formula & system & method & remark & TS energy shift, covered minus clean surface, gas-referenced [eV] \\
\hline
reaction Ir(MeCp)(cod)* → Ir(cyclo[CCH2CH2CHCHCH2CH2CH])(MeCp)* + H* on Ir(111) precovered with 5.0 O per nm² & 1.61 nm² cell, cod: 1,5-cyclooctadiene & r2SCAN+rVV10//rev-vdW-DF2 & the same calculation in rev-vdW-DF2 missed its lab check on clean surfaces' barriers; the clean surface's cell may differ in width; the clean surface's value is doubtful & 0.48 \\